| crystal | space group | system | theory | remark | result |
|---|---|---|---|---|---|
| AlN (aluminum nitride) | - | boron–hafnium defect pair (B_Al–Hf_Al), charge +1, atom: Hf with 5 N at 2.02 to 2.87 Å, part of the defect | HSE06 ΔSCF on r²SCAN geometries | such values missed their lab check, which had only other elements; the frozen core may make Hf's shifts 10 to 20% too large | Hf 4f XPS chemical shift vs. Hf on the Al site (q = +1) -0.01 eV |
| the aqueous cleavage of the Si-O bond of SiF3-OSiH3 (a cluster model of SiO2) by OH⁻ | - | 6 further explicit waters, etchant at 1 mol/L, an alternative to the lowest path found, associative path | LC-ωPBE-D3(BJ)/SMD//B3LYP-D4 | this method missed its lab check; rough, as a constrained structure stands in for a saddle | effective activation Gibbs energy at 25 °C (maximum rise above the lowest preceding minimum, reactants included) 47.2 kJ/mol |
| alpha-quartz silica | - | sulfur–zirconium defect pair (S_O–Zr_Si), charge +2, atom: S with 1 O at 1.78 Å, 1 Si at 2.15 Å and 1 Zr at 3.02 Å, part of the defect | DFT (r2SCAN) | - | net Bader charge on S in the ground state -0.13 e |
| Ru(0001)-(2×2)-O (hcp hollow, 1/4 ML) | - | band of the Al-C stretch of CH3 bonded to Al (mixed with the rock of CH3 bonded to Al; one mode per cell) at the reacting site after the step AlMe3 → AlMe2* + Me*, 1.0 nm² cell | rev-vdW-DF2 | the product may have lower forms | average length of the bonds undergoing the stretching vibration 1.956 angstrom |
| reactant complex (RC) of the oxidative addition NiCl2(g) + H2S(g) → NiH(SH)Cl2(g) | - | triplet | r²SCAN-D4//ωB97X-D3(BJ) | not checked against measurements | ΔH(298 K) relative to separated reactants -74.8 kJ/mol |
| gaseous PH2(OiPr) | - | name: isopropoxyphosphine | binary-encounter-Bethe (BEB) theory on G0W0 levels//ωB97X-D3(BJ) | not checked against measurements | σ_ion (total, electron impact, 10 eV) 0.0219 Å²; σ_ion (total, electron impact, 12 eV) 0.477 Å²; σ_ion (total, electron impact, 15 eV) 1.83 Å²; σ_ion (total, electron impact, 20 eV) 5.04 Å²; σ_ion (total, electron impact, 30 eV) 9.85 Å²; σ_ion (total, electron impact, 50 eV) 13.7 Å² |
| hydroxylated β-Ga2O3(010), with 5.8 terminal OH and 5.8 bridging OH per nm² | - | reaction O-SnMe(NMe2)2* + H2O → O-SnMe(NMe2)(OH)* + HNMe2 (co-reactant's ligand exchange; following O-H* + SnMe(NMe2)3 → O-SnMe(NMe2)2* + HNMe2; the grafted Sn is bonded to one O and one OH of the surface), 1.37 nm² cell | ωB97M-V//r²SCAN+rVV10 | not checked against measurements | precursor-state adsorption energy before reaction (negative = bound) -0.79 eV; reaction energy after desorption of the gaseous product, relative to the separated reactants -0.78 eV; energy of reaction from isolated reactants to isolated products, at the best site identified -0.95 eV; product-complex energy relative to the separated reactants (products adsorbed, not yet desorbed) -0.54 eV |
| bare Rh(111) surface | - | Ru atom (bonded to 6 C, and to 4 Rh of the surface) of intact adsorbed RuCp2, coverage 1.01 per nm² | PBEsol ΔSCF on r²SCAN+rVV10 geometries | not checked against measurements; partly dissociated, with a bond stretched by over 18%; at best metastable, as a reacted form is lower; less sure for a transition metal in a compound | core-level Ru 3d5/2 binding-energy shift (relative to Ru bonded to 10 C in gaseous RuCp2, after adding the adsorbate-free surface's work function) -0.68 eV |
| In-Ga-Zn oxide (amorphous, 3:2:1 metal atomic ratio) | - | O atom (bonded to 1 In, 1 Ga and 1 Zn at 1.92 to 2.17 Å), defect-free, quenched sample 8 | DFT (r2SCAN) | such values missed their lab check; a learned potential made the glass | C_Q(¹⁷O) 3.99 MHz; quadrupolar asymmetry 0.63 |
| perovskite SrZrO3 with 2 Zr replaced by Hf in a supercell of 8 formula units | - | one quasi-random cell, stress-free, space group P21/m, pseudocubic axes a ≤ b ≤ c | PBEsol on r²SCAN+rVV10 geometries | this method missed its lab check | electronic dielectric constant along a 4.59; electronic dielectric constant ε∞ along b 4.62; ε∞ along c 4.62 |
| In-Ga-Zn oxide (amorphous, 2:1:1 metal atomic ratio) | - | O atom (bonded to 2 In, 1 Ga and 1 Zn; 3.01 Å from the defect) at an O vacancy with one H 3.1 Å away (charge -1; as H on metal; the missing O was bonded to 1 Ga and 2 Zn; the metals nearest to the vacant site are Zn at 1.6 Å, Ga at 1.6 Å, Zn at 2.2 Å, Zn at 2.6 Å and In at 3.3 Å) | LAK on r²SCAN geometries | such values missed their lab check; a learned potential made the glass; the structure isn't a minimum in HSE06; it may ionize in a larger cell; metals trap two of the electrons, and in HSE06 such forms are almost never as stable as charge +1 | C_Q(¹⁷O) 2.61 MHz |
| second transition state for NH3-assisted hydrolysis of the Si–Ge bond in the SiGe cluster model SiH(OH)2-GeH3 in aqueous solution | - | 3 further explicit waters, etchant at 1 mol/L, associative path; at this point: Si-Ge breaks | ωB97M-V/SMD//B3LYP-D4 | - | Si(central)–Ge(leaving) Wiberg index 0.36; IAO charge on the central Si atom 1.55 e; IAO charge q(Ge) of the leaving atom -0.28 e |
| Ni2Si | Pnma | K migration by the vacancy mechanism, on Ni's site, paired with a vacancy of Ni, axes b < a < c | PBEsol on r²SCAN geometries | not checked against measurements; the host rearranges differently round the pair and the lone vacancy; in the lowest pair an atom of Si has filled the Ni vacancy and left its own site empty | solute–vacancy binding energy (positive = attractive) 0.78 eV |
| Al3Ti | I4/mmm | free-standing 1.13 nm thick (101) film, D022 structure, 13 atomic layers, both faces Al-terminated and cut 0.87 Å above the next Al layer | DFT (r2SCAN) | this method missed its lab check on elements' work functions | WF 4.07 eV |
| the reaction CH3CH2I* → CH2CH2I* + H* on Ir(111) precovered with 4.8 I per nm² | - | 1.03 nm² cell | optB88-vdW//rev-vdW-DF2 | not checked against measurements | reaction energy with each species adsorbed separately 0.08 eV |
| monoclinic hafnium oxide | - | scandium–lithium defect pair (Sc_Hf–Li_i), charge 0, atom: Li with 5 O at 1.85 to 2.09 Å, 1 Sc at 2.36 Å and 1 Hf at 2.63 Å, part of the defect | PBEsol ΔSCF on r²SCAN geometries | such values missed their lab check, which had only other elements | Li 1s XPS chemical shift vs. Li on the Hf site (q = -3) 0.80 eV |
| the reaction H2* + Cl* → HCl* + H* on Al/Co-terminated CoAl(110) precovered with 7.7 Cl per nm² | - | 0.91 nm² cell | rev-vdW-DF2 | this method missed its lab check on clean surfaces' barriers; DFT didn't follow the whole path; the clean surface's value is doubtful; it binds differently on the clean surface | difference in gas-referenced transition-state energy between the covered and clean surfaces (covered − clean) 0.15 eV |
| amorphous ZrO2/amorphous Al2O3 heterostructure | - | Zr atom (bonded to 6 O at 1.96 to 2.24 Å; 2.5 Å from the defect's centre; 0.7 Å into the amorphous ZrO2 from the interface) at an O vacancy (charge +2; 0.9 Å into the amorphous Al2O3 from the interface) in a stack | r²SCAN ΔSCF on HSE06 geometries | atoms' shifts narrowly missed their lab check; one small model of the interface; includes a wider rearrangement of the stack; atoms move off their sites | ΔEB(Zr 3d) relative to the same atom in the defect-free system -0.09 eV |
| Ge(111) with a full Cl monolayer, one per outermost Ge, plus 0.8 adsorbed O per nm² | - | removal of one surface atom as GeCl(g), 1.25 nm² cell | HSE06//r²SCAN+rVV10 | not checked against measurements; a rebuilt layer, which a real surface needn't reach; an upper bound | ΔE_removal at the most favorable site found, with any ligands drawn from the surface 3.28 eV |
| aqueous cleavage of the Sc-N bond of Sc(OH)F(H2O)-NHSc(OH)2(H2O) (a cluster model of ScN) by H2O2 (keeping its O-O bond) | - | 3 further explicit waters, etchant at 1 mol/L, a path on which the metal first binds the new group | ωB97M-V/SMD//B3LYP-D4 | this method missed its lab check; the metal has fewer neighbors than in many solids, so may react far more easily than its film; the metal may hold too few waters; ωB97M-V's barriers on metals are below measured ones; forms with a further bridge, which can be much lower, were left out | gas-phase electronic energy term in the Gibbs free energy barrier ΔG‡ at 25 °C 15.1 kJ/mol; implicit solvation contribution to the free energy barrier at 25 °C 40.2 kJ/mol; ZPE part of the Gibbs barrier (25 °C) -4.1 kJ/mol; ΔH_therm contribution to ΔG‡(25 °C) -3.8 kJ/mol; −TΔS contribution to ΔG‡ at 25 °C 7.3 kJ/mol |
| a Ge dangling bond (backed by three Ge) near the interface of GeO2 on Ge(110) | - | 0.9 Å into the Ge from interface 1, total charge 0, reaction: Ge• + H2 → Ge-H + H | RPBE | one path at one site in one model; may include a change elsewhere in the stack; not checked against measurements | reaction energy at infinite separation of reactants and products 1.73 eV |
| V_Si near the polar-face nitrided SiO2–4H-SiC interface | - | 3.8 Å into the 4H-SiC from interface 2, the C face, (000-1), of 4H-SiC against nitrided SiO2, at a site bonded to 4 C | TASK | one site in one model; the defect moves or rebonds away from this site; its rebonding leaves an atom further out short of a bond; the same calculation in HSE06 missed its lab check | effective electron correlation energy, U_eff, of the defect in charge state +1 1.00 eV; effective electron correlation energy, U_eff, of the defect in charge state 0 -1.10 eV |
| cluster of 2 W atoms on the bare monoclinic WO3(001) surface | - | unreacted with the surface | HSE06+D3(BJ)//r²SCAN+rVV10 | the same calculation in r2SCAN+rVV10 missed its lab check; an atom lies within the surface; may include a change of the surface itself; rests on an intact structure that is metastable against reacting with the surface | relative energy of the upright or heaped isomer with respect to the flat-lying isomer -0.06 eV |
| In-Ga-Zn oxide (amorphous, 2:1:2 metal atomic ratio) | - | O atom (bonded to 1 In, 1 Ga and 1 Zn; 3.22 Å from the defect) at an O vacancy (charge +2; the missing O was bonded to 3 In; nearest metals In at 2.3 Å, In at 2.4 Å, In at 2.5 Å, Zn at 3.2 Å and In at 3.4 Å) | LAK on r²SCAN geometries | such values missed their lab check; a learned potential made the glass; includes a lasting rearrangement of the glass | C_Q(¹⁷O) 4.73 MHz |